First-principles data

B3LYP-D4/C-PCM predicts that the second intermediate in the aqueous cleavage of the Si-H bond of Si(SiH3)(PH2)(OH)-H (a cluster model of silicon with phosphorus) by F⁻ (3 further explicit waters, etchant at 1 mol/L, associative path; at this point: with the bond broken and a new group on the center) has an interatomic distance r(Si-H) for the bond to the departing group of 4.301 Å, a new Si–F bond length of 1.641 Å and an angle θ between the newly formed bond and the bond to the leaving group (LG) of 63 deg. ωB97X-D3(BJ) predicts that the gas-phase ligand exchange Si(CH3)3(N(CH3)2) + BH3 → SiH(CH3)3 + BH2N(CH3)2 has a length of the newly formed Si–H bond in the first product of 1.49 Å, a Mayer bond order (MBO) of the newly formed Si–H bond in the first product of 0.94, a q_Si (Hirshfeld, product 1) of 0.36 e, a r_B–N (new bond in product 2) of 1.39 Å, a Mayer bond order of the second product's new boron–nitrogen bond of 1.45 and a B Hirshfeld charge (product 2) of 0.10 e. B3LYP-D4/C-PCM predicts that the second transition state in the aqueous oxidation of the Si-H bond of SiH3-H by HO2⁻ (3 further explicit waters, etchant at 1 mol/L, multistep oxidation; at this point: H-O forms, Si-H breaks, O-O breaks and H transfer) has an interatomic distance r(Si-H) for the bond to the departing group of 1.631 Å and an imag. freq. (abs. value) of 663 cm^-1. ωB97X-D3(BJ) gives the gas-phase abstraction pathway from SiH3CH3 + OH to SiH2CH3 + H2O a distance between the Si and H atoms of the reacting bond in the first reactant of 1.49 Å, a Si-H Mayer BO (reacting bond, reactant 1) of 0.95 and a Si Hirshfeld charge (first reactant) of 0.31 e. ωB97X-D3(BJ) predicts that gaseous SiHMeCl2 (name: dichloro(methyl)silane) has a Si–H interatomic distance (central atom to ligand) of 1.473 Å, a Si–C interatomic distance of 1.847 Å, a Si–Cl interatomic distance (central atom to ligand) of 2.047 Å, an angle C-Si-Cl of 110 deg, an angle C-Si-H of 114 deg and a ∠Cl–Si–Cl of 108 deg. ωB97X-D3(BJ) predicts that the gas-phase ligand-exchange reaction SiH3N(CH3)2 + BH3 → SiH4 + BH2N(CH3)2 has a length of the newly formed Si–H bond in the first product of 1.48 Å, a Mayer bond order (MBO) of the newly formed Si–H bond in the first product of 0.96, a q_Si (Hirshfeld, product 1) of 0.29 e, a r_B–N (new bond in product 2) of 1.39 Å, a Mayer bond order of the second product's new boron–nitrogen bond of 1.45 and a B Hirshfeld charge (product 2) of 0.10 e. B3LYP-D4/C-PCM gives the second transition state in the aqueous cleavage of the Si-H bond of Si(OSiH3)(SiH3)(OH)-H (a cluster model of silicon with oxygen) by HF (3 further explicit waters, etchant at 1 mol/L, associative path; at this point: Si-H breaks and 3 H transfers) an interatomic distance r(Si-H) for the bond to the departing group of 1.684 Å and an imag. freq. (abs. value) of 851 cm^-1. ωB97X-D3(BJ) gives the transition state of the gas-phase oxidative addition WCp2 + SiH2Cl2 → WH(SiHCl2)Cp2 (on the triplet potential energy surface) a d(Si–H) of the breaking bond of 1.68 Å, a Mayer bond order (MBO) of the Si–H bond being broken of 0.52, a W-Si distance (forming bond) of 2.51 Å, a MBO of the forming W–Si bond of 0.74, a W-H distance (forming bond) of 2.00 Å and a MBO of the forming W–H bond of 0.36. B3LYP-D4/C-PCM gives the first transition state in the aqueous cleavage of the Si-H bond of SiH(SiH3)2-H (a cluster model of silicon) by water (helped by NH3) (3 further explicit waters, etchant at 1 mol/L, associative path; at this point: Si-O forms and H transfer) an interatomic distance r(Si-H) for the bond to the departing group of 1.492 Å, an imag. freq. (abs. value) of 63 cm^-1, a Si-O distance (forming bond) of 2.114 Å and a forming bond–leaving group bond angle of 84 deg. ωB97X-D3(BJ) gives gaseous SiH2Me⁻ (singlet, anion of: dihydrido(methyl)silicon) a Si–H interatomic distance (central atom to ligand) of 1.543 Å, a Si–C interatomic distance of 1.962 Å, an angle C-Si-H of 97 deg and a ∠H–Si–H of 95 deg. ωB97X-D3(BJ) gives the gas-phase insertion SiH2Cl2 + SiF2 → SiHCl2SiHF2 a product Si-H distance for the bond that was broken of 3.22 Å, a MBO(Si···H) for the cleaved bond in the product of 0.00, a Si-Si distance (new bond in the product) of 2.33 Å, a Si-Si Mayer bond order (new bond in the product) of 0.90, a r(Si–H) for the bond formed in the product of 1.48 Å and a product Mayer bond order for the newly created Si–H bond of 0.94. B3LYP-D4/C-PCM predicts that the second transition state in the aqueous oxidation of the Si-H bond of Si(GeH3)2(OH)-H (a cluster model of SiGe) by peracetic acid (3 further explicit waters, etchant at 1 mol/L, multistep oxidation; at this point: 2 H transfers) has an interatomic distance r(Si-H) for the bond to the departing group of 1.489 Å and an imag. freq. (abs. value) of 529 cm^-1. B3LYP-D4/C-PCM gives the intermediate in the aqueous cleavage of the Si-H bond of Si(OSiH3)3-H (a cluster model of silicon's native oxide) by water (3 further explicit waters, in pure water, associative path; at this point: adduct) an interatomic distance r(Si-H) for the bond to the departing group of 1.486 Å. B3LYP-D4/C-PCM gives SiH(GeH3)2-H in aqueous solution (dash indicates the target bond, before onset of attack) an interatomic distance r(Si-H) for the bond to the departing group of 1.488 Å. ωB97X-D3(BJ) predicts that gaseous SiH2(NHMe2)⁺ (doublet, cation of: (dimethylamine)dihydridosilicon) has a Si–H interatomic distance (central atom to ligand) of 1.481 Å, a Si–N interatomic distance of 1.878 Å, a ∠H–Si–H of 116 deg, a smallest ∠(H–Si–N) of 102 deg and a θ_max(H–Si–N) of 104 deg. B3LYP-D4/C-PCM gives the first transition state in the aqueous oxidation of the Si-H bond of Si(BH3⁻)(SiH3)(OH)-H (a cluster model of silicon with boron) by HO2⁻ (3 further explicit waters, etchant at 1 mol/L, multistep oxidation; at this point: Si-O forms) (remark: continuum solvation is poor at so high a charge) an interatomic distance r(Si-H) for the bond to the departing group of 1.496 Å, an imag. freq. (abs. value) of 34 cm^-1, a Si-O distance (forming bond) of 2.282 Å and a forming bond–leaving group bond angle of 74 deg.